Computed values

Crystal	Case	Method	Remark	Result
methylated amorphous SiO2 (a model of SiOCH), with 2.8 Si-CH3 and 1.4 OH per nm²	RuO4 adsorbed on a full inhibitor layer of HCOOH (bound by HCOOH + OH* → CHO2* + H2O; 1.4 per nm²), less one molecule per cell,, 1.45 nm² cell	HSE06-D3(BJ)//r²SCAN+rVV10	not checked against measurements; one patch of a glass that a learned potential made; the slab may have a lower form	E_ads of the molecule (negative = bound) -0.64 eV
amorphous InGaZnO4 of low density (4.75 g/cm³)	O atom (bonded to 2 In and 1 Ga; 3.84 Å from the defect) at interstitial H (charge -1; as H on metal; nearest metals Zn at 1.7 Å, In at 2.1 Å, Zn at 2.9 Å, In at 2.9 Å and Ga at 3.3 Å)	r2SCAN	such values missed their lab check; a learned potential made the glass; usually not the lowest form at this charge	C_Q(¹⁷O) 5.35 MHz; η_Q 0.42